crystal	system	method	remark	adsorption-induced change in the spin magnetic moment of the ferromagnetic slab [μB per molecule]
adsorbate-free Ni(111) surface	ordered monolayer of the phosphonic acid C11H26NO3P (R-PO(OH)2 → RPO3H* + ½ H2, R = 11-aminoundecyl), 3.85 molecules per nm², 1 per cell	BEEF-vdW on rev-vdW-DF2 geometries	not checked against measurements; uncertain by about 0.2 μB	0.2